Crystal	Case	Theory	Remark	Reaction energy for chemisorption from the gas, with reaction at the surface (negative = exothermic) [eV]
SiCl<sub>4</sub>/wz-ZnO(10-10) (clean)	coverage 0.75 per nm², reacted: split into SiCl3 (on O and Zn) and Cl (on Zn), 1 Si-Cl bond opened	rev-vdW-DF2//r²SCAN+rVV10	not checked against measurements; other products may be lower	-2.36
CF<sub>2</sub> adsorbed on Si(100)-(2×1) with one NH<sub>2</sub> and one H per dimer, all NH<sub>2</sub> on the same side of the row	coverage 0.85 per nm², reacted: CHF2 (with H from the surface, on N)	rev-vdW-DF2//r²SCAN+rVV10	not checked against measurements; other products may be lower	-2.81
SiMe3Cl adsorbed on amorphous Al2O3 with 7.2 OH per nm²	coverage 0.90 per nm², reacted: split into SiC3H9 (on O) and Cl (unbound), 1 Si-Cl bond opened	rev-vdW-DF2//r²SCAN+rVV10	not checked against measurements; one small patch, and a learned potential made the glass; the surface is metastable, as it has a lower form; other products may be lower	-1.33
MoOCl<sub>4</sub>(ads) on clean Co(0001)	coverage 1.19 per nm², reacted: split into MoOCl2 (on Co) and 2 × Cl (on Co), 2 Mo-Cl bonds opened	vdW-DF2	the same calculation in r2SCAN+rVV10 missed its lab check; other products may be lower	-2.91
SiMe3(NEt2) adsorbed on bare θ-TaN(0001), ending in Ta	coverage 1.12 per nm², reacted: split into SiC6H16N (on Ta), CH2 (on Ta) and H (on Ta), 1 Si-C and 1 C-H bonds opened	r²SCAN+rVV10	this method missed its lab check; the surface is metastable, as it has a lower form; other products may be lower	-4.36
CF<sub>2</sub>/chlorinated m-HfO<sub>2</sub>(-111) with 2.3 terminal + 6.9 bridging Cl nm⁻²	coverage 0.76 per nm², reacted: split into CFCl (with Cl from the surface, on Hf) and F (on Hf), 1 C-F bond opened	rev-vdW-DF2//r²SCAN+rVV10	not checked against measurements; other products may be lower	-0.90
NH2 adsorbed on TiN(111), with a full layer of O in the places of the next N, and H on one O in three	coverage 1.08 per nm², reacted: NH3 (with H from the surface, unbound)	r²SCAN+rVV10	not checked against measurements; an idealized termination; other products may be lower	-3.47
HF adsorbed on bare rutile-phase TiO<sub>2</sub>(110)	coverage 0.87 per nm², reacted: split into F (on Ti) and H (on O), 1 F-H bond opened	r²SCAN+rVV10	not checked against measurements; depends on the slab's thickness	-1.71
trisilylamine adsorbed on Mo(110), with half a layer of O in threefold hollows (2×1)	coverage 0.89 per nm², reacted: split into Si3NH6 (on Mo and O) and 3 × H (on Mo), 3 Si-H bonds opened	rev-vdW-DF2	not checked against measurements; other products may be lower	-3.07
ZnMe2 adsorbed on Si0.5Ge0.5(100)-(2×1), with one H on each dimer atom	coverage 0.82 per nm², reacted: split into ZnCH3 (on Ge) and CH3 (on Si), 1 Zn-C bond opened	ωB97M-V//r²SCAN+rVV10	not checked against measurements; one random arrangement of the alloy; other products may be lower	-0.83
hexafluoroacetylacetone (enol) adsorbed on bare amorphous InGaZnO4	coverage 0.86 per nm², reacted: split into C5HO2F6 (on In and Zn) and H (on O), 1 O-H bond opened	HSE06-D3//r²SCAN+rVV10	not checked against measurements; one small patch, and a learned potential made the glass; other products may be lower	-2.34
HNEtMe adsorbed on amorphous SiO2 with 4.1 OH per nm²	coverage 0.69 per nm², reacted: C3H10N (with H from the surface, unbound)	HSE06-D3//r²SCAN+rVV10	the same calculation in r2SCAN+rVV10 missed its lab check; one small patch, and a learned potential made the glass; the surface is metastable, as it has a lower form; other products may be lower	-1.18
O<sub>3</sub>(ads) on freestanding ML-MoS<sub>2</sub>	coverage 0.72 per nm², reacted: split into O (on S) and O2 (unbound), 1 O-O bond opened	HSE06-D3//r²SCAN+rVV10	not checked against measurements; other products may be lower	-2.61
adsorbed BCl<sub>3</sub> on a bare β-Mo<sub>2</sub>N (001) surface	coverage 0.69 per nm², reacted: split into B (on Mo) and 3 × Cl (on Mo), 3 B-Cl bonds opened	vdW-DF2	the same calculation in r2SCAN+rVV10 missed its lab check; the surface is metastable, as it has a lower form; other products may be lower	-4.50
SiH<sub>4</sub> on unterminated 4H-SiC(11-20)	coverage 0.93 per nm², reacted: split into SiH3 (on C) and H (on Si), 1 Si-H bond opened	r²SCAN+rVV10	this method missed its lab check; other products may be lower	-2.98
InMe3 adsorbed on Ge(100)-(2×1), with one H on each dimer atom	coverage 0.78 per nm², reacted: split into InC2H6 (on Ge) and CH3 (on Ge), 1 In-C bond opened	HSE06-D3//r²SCAN+rVV10	not checked against measurements; other products may be lower	-1.03
H2S adsorbed on bare monoclinic ZrO2(-111)	coverage 0.75 per nm², reacted: split into SH (on Zr) and H (on O), 1 S-H bond opened	rev-vdW-DF2//r²SCAN+rVV10	not checked against measurements; other products may be lower	-1.28
SiH3(NEt2) adsorbed on bare Ir(111)	coverage 0.98 per nm², reacted: split into SiC4H10N (on Ir) and 3 × H (on Ir), 3 Si-H bonds opened	vdW-DF2	the same calculation in r2SCAN+rVV10 missed its lab check	-2.33
SiF<sub>4</sub>/AlN(10-10), clean surface	coverage 1.08 per nm², reacted: split into SiF3 (on Al and N) and F (on Al), 1 Si-F bond opened	r²SCAN+rVV10	not checked against measurements; other products may be lower	-3.73
acetylacetone (enol) adsorbed on bare hexagonal La2O3(0001)	coverage 0.83 per nm², reacted: split into C5H7O2 (on La) and H (on O), 1 O-H bond opened	ωB97M-V//r²SCAN+rVV10	other products may be lower	-2.02
Fe(CO)<sub>5</sub>(ads) on clean Cu(111)	coverage 1.14 per nm², reacted: split into FeC4O4 (on Cu) and CO (on Cu), 1 Fe-C bond opened	r²SCAN+rVV10	this method missed its lab check; other products may be lower	-1.85
HBr adsorbed on hydroxylated bixbyite In2O3(111), with 3.4 bridging OH per nm²	coverage 0.56 per nm², reacted: split into Br (on In) and H (on O), 1 Br-H bond opened	RPBE-D3//r²SCAN+rVV10	not checked against measurements; other products may be lower	-1.80
SiHMe3 adsorbed on bare Ru(0001)	coverage 0.99 per nm², reacted: split into SiC3H9 (on Ru) and H (on Ru), 1 Si-H bond opened	rev-vdW-DF2	the same calculation in r2SCAN+rVV10 missed its lab check; other products may be lower	-1.81
EtSH adsorbed on fluorinated bixbyite Y2O3(111), with 3.1 bridging F per nm²	coverage 0.52 per nm², reacted: split into C2H5S (on Y) and H (on O), 1 S-H bond opened	HSE06-D3//r²SCAN+rVV10	not checked against measurements; other products may be lower	-2.13
octafluorocyclobutane adsorbed on bare C54-TiSi2(001)	coverage 0.64 per nm², reacted: split into F (on Ti), C4F5 (on Ti) and 2 × F (on Si and Ti), 3 C-F bonds opened	rev-vdW-DF2	not checked against measurements; the thin slab distorts; the surface is metastable, as it has a lower form; other products may be lower	-6.28
SiF<sub>4</sub>(ads) on clean W(110)	coverage 0.88 per nm², reacted: split into SiF3 (on W) and F (on W), 1 Si-F bond opened	rev-vdW-DF2	the same calculation in r2SCAN+rVV10 missed its lab check; other products may be lower	-1.05
Si<sub>2</sub>Cl<sub>6</sub> on clean CoSi<sub>2</sub>(111) with a Si-Co-Si trilayer termination	coverage 0.91 per nm², reacted: split into Si2Cl5 (on Co) and Cl (on Co and Si), 1 Si-Cl bond opened	rev-vdW-DF2	not checked against measurements; other products may be lower	-1.41
WOCl4 adsorbed on bare NiSi(010), in the setting Pnma, whose b is the shortest axis	coverage 0.89 per nm², reacted: split into WOCl3 (on Ni and Si) and Cl (on Si), 1 W-Cl bond opened	vdW-DF2	not checked against measurements; the thin slab distorts; the surface is metastable, as it has a lower form; other products may be lower	-2.25
H<sub>2</sub>(ads) on clean Ti(0001)	coverage 0.84 per nm², reacted: split into 2 × H (on Ti), 1 H-H bond opened	vdW-DF2	the same calculation in r2SCAN+rVV10 missed its lab check; other products may be lower	-1.79
HF adsorbed on GaN(0001), with NH2 on three in four of the top Ga atoms and NH3 on the rest	coverage 0.95 per nm², reacted: split into F (on Ga) and H (on N), 1 F-H bond opened	ωB97M-V//r²SCAN+rVV10	not checked against measurements; the slab has an unscreened polarization field; other products may be lower	-1.32
Ga(NMe2)3 adsorbed on hydroxylated β-Ga2O3(010), with 5.8 terminal OH and 5.8 bridging OH per nm²	coverage 0.73 per nm², reacted: GaC6H19N3 (with H from the surface, on Ga and O)	HSE06-D3//r²SCAN+rVV10	not checked against measurements; counts from the monomer, though the vapour can be largely dimers; other products may be lower	-2.55
HF adsorbed on β-Si3N4(0001) with 6.0 Cl and 6.0 NH per nm²	coverage 0.67 per nm², reacted: split into F (on Si) and HCl (with Cl from the surface, unbound), 1 F-H bond opened	rev-vdW-DF2//r²SCAN+rVV10	not checked against measurements; other products may be lower	-0.75